Simulation summary

Formula; Space group; System; Functional; Remark; Result
clean RuAl(110); -; S atom (bonded to H and C, and to 2 Ru of the surface) of intact adsorbed BuSH, coverage 1.00 × 10¹⁴ cm⁻²; PBEsol ΔSCF on r2SCAN+rVV10 geometries; "its lab check passed, but had no case like this; at best metastable, as a reacted form is lower"; core-level S 2p3/2 binding energy (from the Fermi level, calibrated to one measured line) 164.11 eV
α-cristobalite SiO2(101) slab with single (Q3) silanols at a coverage of 4.9 nm⁻²; -; "N atom (in C12H30HfN3; bonded to 2 C and Hf; one of 3 alike) of the adsorbed product of the step O-H* + Hf(NEt2)4 → O-Hf(NEt2)3* + HNEt2, coverage 0.61 × 10¹⁴ cm⁻²"; r2SCAN+rVV10; the product may have lower forms; "bond length N-C 1.46 Å; bond length N-Hf 2.05 Å; height above the adsorbate-free surface's top heavy atom 2.4 Å"
Al3Pt2; P-3m1; 0.2 atomic percent excess aluminum; RPBE + transition-state theory with r2SCAN vibrations; "the same calculation in r2SCAN missed its lab check on diffusion in compounds; a lower path may exist"; "Arrhenius activation energy at 300 °C of the net-transport (not tracer) diffusivity of Pt (in the basal plane) 2.30 eV; log10 of the net-transport (not tracer) diffusivity of Pt in cm²/s at 100 °C (in the basal plane) -35.3; log10 of the net-transport (not tracer) diffusivity of Pt in cm²/s at 300 °C (in the basal plane) -24.4; log10 of the net-transport (not tracer) diffusivity of Pt in cm²/s at 400 °C (in the basal plane) -21.4"
amorphous-phase InGaZnO4; -; O atom (of those within 4 Å) whose 1s level changes most at an O vacancy (charge +2); LAK on r2SCAN geometries; "such values missed their lab check; a learned potential made the glass; some sites include a lasting rearrangement of the glass"; size of the quadrupole coupling C_Q of ¹⁷O (mean over the 3 sites where it's bonded to 1 In and 2 Zn) 3.58 MHz
a-InGaZnO (In:Ga:Zn = 3:1:2); -; "Zn atom (neighbours O at 1.89, 1.99 and 2.06 Å; nearest metal Zn at 2.82 Å; 2.08 Å from the defect) with the most spin in its sphere at an O vacancy (charge +1; the missing O was bonded to 1 In, 1 Ga and 2 Zn; nearest metals Zn at 2.1 Å, Zn at 2.1 Å, In at 2.5 Å, Ga at 2.9 Å and Ga at 3.2 Å)"; LAK on r2SCAN geometries; "a learned potential made the glass; it may ionize in a larger cell; this form is never the stable one in HSE06"; "net s spin on the atom (in its PAW sphere) 0.069 electrons; net p spin on the atom (in its PAW sphere) 0.053 electrons; net d spin on the atom (in its PAW sphere) -0.002 electrons"
Ge(001)-(2×1):Cl; -; "reaction P(SiH3)3(g) + Cl* → P(SiH3)2* + SiH3Cl(g) (exchange with a surface group; the two bonds swap partners) at a surface Ge atom, lateral cell area of 2.56 nm²"; rev-vdW-DF2//r2SCAN+rVV10; not checked against measurements; "adsorption energy before reaction (negative if bound) -0.36 eV; reaction energy (from the separated reactants to the separated products) -0.39 eV; reaction energy (from the separated reactants to the adsorbed products, before desorption) -0.40 eV; desorption energy of the gaseous product 0.02 eV"
the gas-phase dissociative ionization e⁻ + LaMe2(OH) → LaMe2⁺ + OH + 2 e⁻; -; -; PBE0-D3(BJ)//ωB97X-D3(BJ); not checked against measurements; thermochemical threshold energy at 0 K 10.32 eV
bare W(110); -; "reaction MoCl5 → MoCl4* + Cl* at a full inhibitor layer of 1-hexyne (bound by BuCCH → C6H9* + ½ H2; 5.4 per nm²), less one molecule per cell,, 1.48 nm² cell"; r2SCAN+rVV10; "an unconfirmed saddle; other bonds change too; the inhibitors move aside, over an unknown barrier"; "reacting Mo-Cl distance at the transition state 3.19 Å; reacting Mo-W distance at the transition state 2.96 Å; reacting Cl-W distance at the transition state 2.44 Å"
gas-phase reaction CoCp(cod) + NH3 → Co(NH2)(cod) + CpH; -; cod: 1,5-cyclooctadiene; ωB97M(2)//PBE0-D3(BJ); "not checked against measurements; far from the other functionals; a ground state's spin is unsure"; reaction enthalpy at 298 K 358.9 kJ/mol
H interstitial near the Al2O3/Al0.25Ga0.75N(0001) interface; -; 5.0 Å into the Al0.25Ga0.75N from interface 2, the N face, (000-1), of Al0.25Ga0.75N against Al2O3, bonded to 1 Ga + 1 N at charge +1, bonded to 1 Al + 2 Ga at charge -1; HSE06; "one site in one model; a metastable level; this method missed its lab check"; "vertical level above valence band of Al0.25Ga0.75N (charge 0 to -1) 3.28 eV; relaxation energy after the vertical transition (charge 0 to -1) 1.23 eV; vertical level above valence band of Al0.25Ga0.75N (charge -1 to 0) 1.04 eV; relaxation energy after the vertical transition (charge -1 to 0) 1.01 eV; mass-weighted displacement ΔQ between the charge states (0/-1) 2.1 amu^½ Å"
monoclinic Ga2O3; -; W-on-Ga substitution, Ga site in a shell of 6 O, mean radius 2.00 Å, charge states +2 and +1 with net moments of 1 μB and 2 μB respectively; HISS; "the carrier changes its orbital on the way; such barriers missed their lab check, and real ones can be far lower"; Marcus capture barrier (electron capture at charge +2) 0.16 eV
a-InGaZnO (In:Ga:Zn = 1:2:1); -; "In atom (neighbours O at 2.06, 2.15, 2.15 and 2.35 Å; H at 1.86 Å; nearest metal Ga at 2.92 Å; 1.86 Å from the defect) at an O vacancy holding one H (charge 0; as H on metal; the missing O was bonded to 2 In and 1 Ga; nearest metals Zn at 1.7 Å, Ga at 1.9 Å, In at 2.4 Å, In at 2.5 Å and In at 3.8 Å)"; LAK on r2SCAN geometries; "not checked against measurements; a learned potential made the glass; it may ionize in a larger cell; the isotropic part lacks core polarization; this form is never the stable one in HSE06"; "isotropic ¹¹⁵In hyperfine coupling 1890 MHz; principal ¹¹⁵In hyperfine value (smallest in size) 1837 MHz; principal ¹¹⁵In hyperfine value (middle in size) 1838 MHz; principal ¹¹⁵In hyperfine value (largest in size) 1994 MHz"